Q: What does r2SCAN+U give for monoclinic CuO (C2/c, monoclinic) (temperature: 100)?
A: The r2SCAN+U BTE 4ph share of heat-carrying phonon scattering at T = 100 K is 1.7 % and the phonon mean free path at 50% cumulative lattice thermal conductivity at 100 K (BTE, r2SCAN+U) is 506.3 nm.